Simulation summary

When Mo substituting for Cd in chalcopyrite CdGeAs2 (space group I-42d) (1 in 8) is calculated with HSE06 (remark: doubtful: it includes the strain energy of another functional's geometry), the ΔE_sub is 2.27 eV.
We ran PET-OMat-S (machine-learned potential) on the point defect Ca_{La} in MgLaPd2Ga (space group I-4m2) (1 in 5) and found that its ΔE_sub is 0.33 eV.